Simulation summary

r2SCAN+D4 gives Sb₃Te₄ in R3̄m, No. 166 a mass per unit volume of 6.45 g/cc, an E_hull (compound itself excluded from the hull) of 67 meV atom⁻¹ and a N(EF) of 0.51 per eV per atom. HSEsol gives Cu₇CdIn₈Te₁₆ in I4̄, No. 82 a mass per unit volume of 6.03 g/cc and an E_hull (compound itself excluded from the hull) of 37 meV atom⁻¹. r2SCAN+rVV10 gives β-NaFeO2-type cadmium germanium nitride a mass per unit volume of 6.80 g/cc, an E_hull (compound itself excluded from the hull) of -26 meV atom⁻¹ and a cohesive energy of 3.91 eV atom⁻¹. DFT (PBEsol) gives alpha-PbO2-type germanium dioxide a mass per unit volume of 6.27 g/cc and an E_hull (compound itself excluded from the hull) of 33 meV atom⁻¹. In the lab, GeO2 (phase not stated) shows a density of 4.25 g/cm³. r2SCAN meta-GGA predicts that YRuSi in P4/nmm, No. 129 has a mass per unit volume of 6.30 g/cc, an E_hull (compound itself excluded from the hull) of -29 meV atom⁻¹, a cohesive energy of 5.91 eV atom⁻¹ and a N(EF) of 0.58 per eV per atom. r2SCAN meta-GGA predicts that HoPtBi in F-43m has a mass per unit volume of 12.73 g/cc, an E_hull (compound itself excluded from the hull) of -186 meV atom⁻¹ and a N(EF) of 0.02 per eV per atom. r2SCAN+U predicts that orthorhombic holmium orthoferrite has a mass per unit volume of 8.01 g/cc and an E_hull (compound itself excluded from the hull) of -16 meV atom⁻¹. Measurements on it find a density of 7.96 g/cm³ (orthorhombic perovskite). r2SCAN+rVV10 gives IrCuAl₂ in Cmme, No. 67 a mass per unit volume of 9.74 g/cc, an E_hull (compound itself excluded from the hull) of -44 meV atom⁻¹, a cohesive energy of 5.51 eV atom⁻¹ and a N(EF) of 0.08 per eV per atom.